Calculated properties

One He atom in amorphous Si28B6P4O75 (BPSG, 3 B : 2 P : 14 Si) (energetically preferred site in one glass model, centered 2.92 Å from the nearest atom of the unperturbed network, closest approach He–O at 2.94 Å) was studied in PBE0-D3(BJ) on r2SCAN+rVV10 geometries (remark: not checked against measurements; the glass is a bond-switching model), where its solution energy (from the free gas, negative if bound) equals -0.05 eV.
the reaction dmap* + NH3* → Hdmap* + NH2* on Ni(111) (Hdmap: 1-dimethylamino-2-propanol, dmap: 1-dimethylamino-2-propoxide) was studied in r2SCAN+rVV10//rev-vdW-DF2 (remark: the same calculation in rev-vdW-DF2 missed its lab check), where its activation barrier from the separately adsorbed reactants equals 1.34 eV.
CoCp2 adsorbed on Al/Co-terminated CoAl(110) was studied in detailed balance with unit sticking on r2SCAN+rVV10//rev-vdW-DF2 (remark: the same calculation in rev-vdW-DF2 missed its lab check on binding energies; the program warned about an electronic state; the slab's lower magnetic state isn't used), where its log10 of the desorption rate constant in s⁻¹ (200 °C) equals 3.0, its log10 of the desorption rate constant in s⁻¹ (300 °C) equals 5.7 and its log10 of the desorption rate constant in s⁻¹ (400 °C) equals 7.6.
the reaction SiF2CH3* → SiFCH3* + F* on Ir(111) was studied in optB88-vdW//rev-vdW-DF2 (remark: the same calculation in rev-vdW-DF2 missed its lab check), where its activation barrier from the adsorbed reactant equals 1.46 eV.